DFT results

an S vacancy with 2 F atoms added near the interface between amorphous HfO$_2$ and monolayer MoS$_2$ (1.5 Å into the monolayer MoS2 from interface 1) was studied in HSE06+D3(BJ) (remark: one site in one model; this method missed its lab check), where its (0/-1) charge transition level above the VBM of monolayer MoS$_2$ equals 1.42 eV. Within TASK, a near-interfacial H_i defect in the a-Al$_2$O$_3$/single-layer MoS$_2$ heterostructure (0.1 Å into the monolayer MoS2 from interface 2, bonded to 1 O at charge +1, bonded to 1 Al at charge -1) (remark: one site in one model; one charge is only metastable; includes a wider rearrangement of the stack; not converged with the cell's size; its depth differs with its charge; the same calculation in HSE06 missed its lab check) is found to have a (+1/0) charge transition level above the VBM of monolayer MoS$_2$ of 4.02 eV.